Simulation summary

| crystal | symmetry | case | functional | remark | result |
|---|---|---|---|---|---|
| molybdenite (MoS₂) | P6₃/mmc | molybdenum monovacancy (V_Mo), net spin 0 μB at charge 0 and 1 μB at charge -1 | HISS | the spin is unsure; may be a broken-symmetry spin state; such values missed their lab check | emission width at 0 K (electron capture at charge 0) 0.08 eV |
| Si(100)-(2×1), with one Cl on each dimer atom | - | surface Si atom (bonded to Cl and 3 Si, and to N of the adsorbate; 1.8 Å below the adsorbate-free surface's top heavy atom) beside intact adsorbed BuNH2, coverage 0.85 per nm² | r2SCAN ΔSCF on r2SCAN+rVV10 geometries | - | core-level Si 2p3/2 binding energy (from the vacuum level of the adsorbate-free surface, calibrated to one measured line) 106.17 eV; core-level Si 2p3/2 binding-energy shift (relative to the substrate's own line) 1.24 eV; initial-state part of the Si 2p3/2 shift (relative to the substrate's own line) 1.05 eV; final-state (screening) part of the Si 2p3/2 shift (relative to the substrate's own line) 0.19 eV |
| NbC | Fm-3m | Al migration by the interstitial mechanism | r²SCAN | - | Bader charge of Al (in the lowest state) 2.33 e; magnetic moment of Al (in the lowest state) 0.0 μB; relaxation volume (in the lowest state) 17.7 Å³; shortest Al-C distance (in the lowest state) 1.93 Å; shortest Al-Nb distance (in the lowest state) 2.35 Å |
| amorphous In-Ga-Zn oxide (In:Ga:Zn = 4:2:3) | - | O atom (bonded to 3 In at 2.08 to 2.10 Å), defect-free, quenched sample 2 | r²SCAN | such values missed their lab check; a learned potential made the glass | quadrupole coupling C_Q of ¹⁷O 5.67 MHz; field-gradient asymmetry η 0.18 |
| α-cristobalite SiO₂(101) surface with 4.9 single silanol groups per nm² | - | band of the O-H stretch of hydrogen-bonded OH bonded to Si (the lower in wavenumber of 2 such; one mode per cell) at the reacting site after the step O-H* + Mo(NtBu)2(NMe2)2 → O-Mo(NtBu)2(NMe2)* + HNMe2, 1.6 nm² cell | GGA-PBEsol | the product may have lower forms | mean length of the stretching bonds 1.023 Å |
| GaN | - | gallium-on-nitrogen antisite defect (Ga_N), charge +1, spin 3/2, about C3v symmetry, nucleus: Ga with 3 N at 1.92 Å and 1 Ga at 2.33 Å, 2.33 Å from the atom with the most spin, mean of 3 alike | DD-PBE0 on HSE06 geometries | - | quadrupole coupling eQVzz/h of ⁶⁹Ga 32.2 MHz; net spin on the atom (in its Voronoi cell) 0.207 electrons |
| NH₂-terminated AlN(0001) with NH₃ replacing NH₂ on one in four of the top Al atoms | - | surface N atom (bonded to H and Al, and to C of the adsorbate; accepting 2 H bonds from N, donating an H bond to N; level with the adsorbate-free surface's top heavy atom) beside reacted CF2 (turned into CHF2 (with H from the slab, on N)), coverage 1.00 per nm² | r2SCAN ΔSCF on r2SCAN+rVV10 geometries | its lab check passed, but had no case like this; the slab has an unscreened polarization field; other products may be lower | final-state (screening) part of the N 1s shift (relative to the substrate's own line) 0.93 eV |
| 4H-SiC(0001) covered with H | - | reaction SiH3(g) + H* → SiH4(g) (abstraction by a radical) at a surface Si atom, 0.98 nm² cell | r2SCAN+rVV10 | - | Bader charge of the reacting H atom at the transition state -0.52 e |
| an isolated pair of neutral Al and Au atoms | - | lowest electronic state found, classical scattering by the repulsive part of the potential, by centre-of-mass energy | scalar-relativistic MP2 | not checked against measurements | momentum-transfer cross section (at 100 eV) 4.00 Å²; momentum-transfer cross section (at 300 eV) 2.48 Å² |
| (Sc_Al, V_N) defect pair at the 180° domain wall parallel to (101̄0) in hexagonal wurtzite AlN | - | the zigzag inversion boundary IDB*, charge +1, defect at (0.333, 0.667, 0) and (-0.333, 0.333, 0) of the non-polar parent's cell, one defect per 185 Å² of wall | r2SCAN+rVV10 | - | shortest bond of Sc (at its best place at the wall) 2.01 Å; Bader charge of Sc (at its best place at the wall) 1.80 e; shortest bond of Sc (in its preferred domain) 2.02 Å; Bader charge of Sc (in its preferred domain) 1.79 e |
| a-SiCN:H with 39 at.% H (modeled as Si₃₆N₂₂C₂₈H₅₄) | - | reaction Si-N + HCl → Si-Cl + H-N of one molecule with one Si-N bond, at one 1.77 Å bond picked for a low transition state, with the attacked Si bonded to 1 H, 1 N and 2 C, and the leaving N to 1 H and 2 Si at angles of 114° and 121° to the bond, at the transition state | r2SCAN+rVV10 | the glass is a bond-switching model; the highest of 2 saddles; a higher saddle may lie on the way | Bader charge of the attacked Si 2.81 e; Bader charge of the leaving N -1.90 e; Bader charge of the molecule's Cl -0.48 e; Bader charge of the transferred H 0.39 e |
| an isolated pair of neutral He and Ni atoms | - | lowest electronic state found | scalar-relativistic r2SCAN | - | highest occupied orbital energy (2 Å apart) -4.51 eV; highest occupied orbital energy (2.2 Å apart) -4.62 eV; highest occupied orbital energy (2.4 Å apart) -4.73 eV; highest occupied orbital energy (2.6 Å apart) -4.82 eV; highest occupied orbital energy (2.8 Å apart) -4.89 eV |
| the reaction [CH3][N]1[Si]2[N]([CH3])[C]12[CH3]* → cyclo[C(CH3)N(CH3)SiN(CH3)]* on Ru(10-11) | - | - | harmonic transition-state theory on rev-vdW-DF2 | this method missed its lab check on barriers; a bond is so stretched that an adsorbate may be little more than its pieces; the barrier may be far too high, as the path may not begin at the reactant's lowest pose; further bonds break past the saddle | log10 of the forward rate constant in s⁻¹ (200 °C) 7.4; log10 of the forward rate constant in s⁻¹ (300 °C) 8.4; log10 of the forward rate constant in s⁻¹ (400 °C) 9.2 |
| hcp Ru(0001) / 1 atomic plane of rock-salt TiN(001) / hcp Ru(0001) junction | - | listed from the bottom up, matched at 16:11:16 surface cells, strained by up to 2.1%, each crystal's close-packed rows turned from the last one's by 4° then 4° | LAK + Landauer transport | the same calculation in r2SCAN missed its lab check on sharp joins of pure metals; an idealized interface; a layer is distorted or partly rebuilt; a lower structure may exist | specific resistance 1.49 fΩ m²; mean electron reflection probability 71.6 %; Landauer conductance per area 0.4813 ×10¹⁵ S/m² |
| a-Si₃N₄ surface bearing 4.3 NH₂ groups and 4.3 NH groups per nm² | - | reaction WCl5 → WCl5* (in which the surface's Si-N bond parts), 1.16 nm² cell, gas at 10 Pa | transition-state theory on rev-vdW-DF2//r2SCAN+rVV10 | this method missed its lab check on sticking probabilities; includes a surface proton's move; its edge-sharing tetrahedra may be unusually reactive; one patch of a glass that a learned potential made; the slab has a lower form; with estimated vibrations | log10 of the rate constant of the reaction from the adsorbed state in s⁻¹ (250 °C) 2.6 |
| gaseous [GaBr3]2 | - | name: gallium tribromide dimer | ωB97M-V//ωB97X-D3(BJ) | - | Br 4p share of the extra electron's orbital in the rearranged anion 57 %; Ga 4p share of the extra electron's orbital in the rearranged anion 20 %; Ga 4s share of the extra electron's orbital in the rearranged anion 13 %; share of the extra electron's orbital in the rearranged anion that lies outside the free atoms' occupied shells 9 %; root-mean-square radius of the extra electron's orbital in the rearranged anion 2.6 Å |
| Ni_4 cluster supported on a WSe₂ monolayer | - | - | r2SCAN+rVV10 | this method missed its lab check; reactions weren't searched for, so a lower one may exist | energy of a form that breaks surface bonds, relative to the lowest intact form -2.06 eV |
| a free-standing (011) film of 8 cation layers cut from polar orthorhombic (Pca21) ZrO2 | - | polar axis c, with 3 HCl taken up on each face per 38 Å² cell | one-shot HSE06 on r2SCAN+rVV10 orbitals and geometries | not checked against measurements; it may have no barrier to the lower form; some molecules are loosely bound and turn easily; sensitive to the arrangement of H; only metastable; the k-mesh can miss a band edge | ionisation energy (polarization's positive face) 7.61 eV; ionisation energy (polarization's negative face) 8.77 eV; electron affinity (polarization's positive face) 3.57 eV; electron affinity (polarization's negative face) 4.73 eV; calculated band gap (counting any surface states) 4.04 eV |
| Al₃Lu | Pm3̄m | aluminum interstitial (Alᵢ) | RPBE + defect scattering theory | not checked against measurements; another form has nearly the same energy | residual resistivity in the dilute limit 13.8 μΩ cm per at.% |
| (1̄11) surface of monoclinic HfO₂, bare at first, then loaded with 10.7 HBr per nm² | - | 1.31 nm² cell | r2SCAN+rVV10 | a rebuilt layer, which a real surface needn't reach; from a provisional projection | mean ICOHP of the intact back bonds to O before the modification (surface Hf bonded to 1 Br of the added atoms) -4.41 eV; mean ICOHP of the intact back bonds to O after the modification (surface Hf bonded to 1 Br of the added atoms) -4.54 eV |
| non-crystalline SiBCN with 8 atom % H (represented by Si₂₈B₂₄N₅₄C₈H₁₀) | - | one triplet O2 molecule | transition-state theory on r2SCAN+rVV10 | not checked against measurements; the glass is a bond-switching model; the search can miss sites where the gas takes an electron or reacts; may hold only below about 10^5 Pa; for the intact gas, which may also react with the glass; may be too low, as a cell with no path isn't counted; uncertain by an order of magnitude or more; a real film may be far more permeable; in some cells another electronic state may be lower, or the gas reacts beyond the saddle, or counted from a lower form of the glass, or the gas is partly an ion, which semilocal DFT favours, or some of the gas's spin passes to the glass | log10 of the permeability in mol/(m s Pa) (dilute gas, 25 °C, median over 4 cells) -33.8 |
| clean tungsten (110) surface | - | tetrakis(dimethylamido)hafnium adsorbed on a full inhibitor layer of 2,2,6,6-tetramethyl-3,5-heptanedione (enol) (bound by Hthd → C11H19O2* + ½ H2; 1.3 per nm²), 1.48 nm² cell | transition-state theory on rev-vdW-DF2//r2SCAN+rVV10 | not checked against measurements; with estimated vibrations | log10 of the rate constant of molecular desorption in s⁻¹ (150 °C) 11.9 |
| amorphous phase of In-Ga-Zn-O with 1:1:4 cation stoichiometry | - | O atom (bonded to 2 In and 2 Zn; 3.26 Å from the defect) at an O vacancy holding one H (charge +1; as H on metal; the missing O was bonded to 1 In and 3 Zn; nearest metals Zn at 1.7 Å, Zn at 1.9 Å, In at 2.2 Å, Zn at 2.5 Å and Ga at 3.6 Å) | LAK on r2SCAN geometries | such values missed their lab check; a learned potential made the glass; the sign means little, as η is near 1 | quadrupole coupling C_Q of ¹⁷O -1.70 MHz |
| MoF₃ on Si-terminated Mo₅Si₃(110) | - | - | detailed balance with unit sticking on rev-vdW-DF2 | this method missed its lab check on binding energies | log10 of the desorption rate constant in s⁻¹ (200 °C) -16.8; log10 of the desorption rate constant in s⁻¹ (300 °C) -10.7; log10 of the desorption rate constant in s⁻¹ (400 °C) -6.4 |